Ba₂Ga₄Li₃Pd in P-4m2, tetragonal
functional: MS1
remark: doubtful: it includes the strain energy of another functional's geometry
E_f: -0.35 eV atom⁻¹

AlAsHf₃ in Cmcm, orthorhombic
functional: mBEEF
remark: doubtful: it includes the strain energy of another functional's geometry
E_f: -0.45 eV atom⁻¹

Co₃Si in Pm-3m, cubic, FM state
functional: r²SCAN
remark: doubtful
E_f: -0.15 eV atom⁻¹

Cd₂Mg₃S₆Zn in P-4m2, tetragonal
functional: r²SCAN
E_f: -1.25 eV atom⁻¹

LaLuH2O2S2 in Pm
functional: BLYP
remark: doubtful: it includes the strain energy of another functional's geometry
E_f: -2.10 eV atom⁻¹

NiIrSn8 in C222
functional: GGA-PBEsol
E_f: -0.21 eV atom⁻¹

MnSe in Cmcm, orthorhombic
functional: PET-OMat-S (machine-learned potential)
remark: not the ground state
E_f: -0.38 eV atom⁻¹
experiment: MnSe (Fm-3m): formation enthalpy -154.9 kJ/mol

Fe₈PdPt in Cmmm, orthorhombic
functional: GGA-PBEsol
E_f: 0.06 eV atom⁻¹

MgPd₄Sn₂Sr in R-3m, rhombohedral
functional: OFR2
remark: doubtful: it includes the strain energy of another functional's geometry
E_f: -0.65 eV atom⁻¹

GaSn₂Zr in I4/mmm, tetragonal
functional: GGA-PBEsol
E_f: -0.32 eV atom⁻¹

Lu2SbO2 in I4/mmm
functional: SevenNet-0 (machine-learned potential)
E_f: -2.77 eV atom⁻¹

Ag₂CdGeS₂Se₂ in Fmm2, orthorhombic
functional: mBEEF
remark: doubtful: it includes the strain energy of another functional's geometry
E_f: -0.37 eV atom⁻¹

K₂O₂Pd in Cmc2₁, orthorhombic
functional: r²SCAN
E_f: -1.21 eV atom⁻¹

RuTa₈ in I4/mmm, tetragonal
functional: r²SCAN
E_f: -0.14 eV atom⁻¹

TaPt2Ni in Pmmn
functional: rev-vdW-DF2
E_f: -0.68 eV atom⁻¹

Zn2MnWO6 in P21/c
functional: GGA-PBEsol
E_f: -1.71 eV atom⁻¹

C₄Ta₂WZr in C2/m, monoclinic
functional: HSE
E_f: -0.58 eV atom⁻¹

AlSr₃ in P4/mmm, tetragonal
functional: vdW-DF3-opt2
remark: doubtful: it includes the strain energy of another functional's geometry
E_f: -0.07 eV atom⁻¹

Br₃HgRb in Pm-3m, cubic
functional: r²SCAN
E_f: -1.21 eV atom⁻¹

C₄O₇S in R3, rhombohedral
functional: GGA-PBEsol
E_f: -0.47 eV atom⁻¹

AuBaP₂Rh in I-4m2, tetragonal
functional: GGA-PBEsol
E_f: -0.62 eV atom⁻¹

FeNbRu₂ in P4/mmm, tetragonal
functional: RPA@PBEsol
remark: doubtful: it includes the strain energy of another functional's geometry
E_f: -0.14 eV atom⁻¹

Ca2P2O7 in C2/m
functional: GGA-PBEsol
E_f: -2.83 eV atom⁻¹
experiment: Ca2P2O7 (phase not stated): formation enthalpy -797 kcal/mol (308 K)

CIn₂Sn in P6₃/mmc, hexagonal
functional: r2SCAN+SOC
E_f: 0.60 eV atom⁻¹

As₂CrPd₃ in Ibam, orthorhombic
functional: HSE
remark: doubtful: it includes the strain energy of another functional's geometry
E_f: -0.37 eV atom⁻¹

BaPbTi2O6 in Amm2
functional: GGA-PBEsol
E_f: -2.84 eV atom⁻¹

C₄F₂InSe₂ in P-1, triclinic
functional: rev-vdW-DF2
E_f: -0.23 eV atom⁻¹

CoMn₁₄Ru in P4/mmm, tetragonal
functional: GGA-PBEsol
E_f: 0.02 eV atom⁻¹

AsClSe in P2₁/m, monoclinic
functional: rev-vdW-DF2
E_f: -0.44 eV atom⁻¹

Ba2Au3P3 in Immm
functional: r²SCAN
E_f: -0.66 eV atom⁻¹

ReMoSe4 in Cmmm
functional: r²SCAN
E_f: -0.13 eV atom⁻¹

B₂FeIrY in I-4m2, tetragonal
functional: r2SCAN+rVV10
E_f: -0.54 eV atom⁻¹